Calculated properties

Crystal	Space group	System	Method	Remark	Result
Ga$_{2}$AlN$_{3}$	I$\bar{4}$m2, tetragonal	-2.25% biaxial strain parallel to (110)	PBEsol+D3(BJ)	-	strain energy per atom 9.579 meV atom⁻¹; mean in-plane stress (negative in compression) -6.429 GPa
Ru$_{2}$Ni	I4/mmm, tetragonal	-	HSE06	-	bulk elastic modulus 277 GPa
ZrTiCl$_{5}$F	I4mm, tetragonal	-	PBEsol	not the ground state	theoretical VBM–CBM gap 0.0 eV
GeSbTe$_{3}$	P2$_{1}$/m, monoclinic	pressurized to 1 GPa	LDA	doubtful	DOS near E$_{F}$ (about ±0.2 eV) 0.561 states/eV per atom
B$_{2}$PAs	P$\bar{4}$m2, tetragonal	+0.75% biaxial strain parallel to (100)	TASK	-	theoretical VBM–CBM gap 1.4 eV
RbWF$_{6}$	R$\bar{3}$, rhombohedral	-	LDA	-	atomic volume 14 Å3/atom
Cs$_{2}$TeBr$_{3}$Cl$_{3}$	Cm, monoclinic	-	r²SCAN+rVV10	doubtful	effective mass of electrons 0.49 m₀
Ca$_{2}$O$_{2}$Cl$_{3}$	C2/m, monoclinic	-	HSE06	-	atomic volume 23 Å3/atom
SrCuSi	P4/nmm, tetragonal	-	TPSS	-	DOS near E$_{F}$ (about ±0.2 eV) 0.481 states/eV per atom
Mg8Sn3Ge	Pm-3m	-	PBEsol	-	atomic volume 24 Å3/atom
ScMo$_{5}$	C2/m, monoclinic	pressurized to 6 GPa	r2SCAN	-	a 10.06 Å; b-axis lattice constant 3.152 Å; cell parameter along the c axis 6.306 Å; volumetric mass density 9.190 g/cm³; mean nearest-neighbour (NN) spacing 2.689 Å; shortest Sc nearest-neighbour distance 2.794 Å
PtSeTe	C2/m, monoclinic	-	HSE06+D3(BJ)	-	theoretical VBM–CBM gap 0.0 eV